First-principles data

Formula; Theory; Remark; Band offset VBM(HfS3) − VBM(HfSe3) [eV]
monolayer HfSe3 stacked on monolayer HfS3; r2SCAN+rVV10 with HSE06 band edges; this method failed a lab check: barrier for holes; -0.864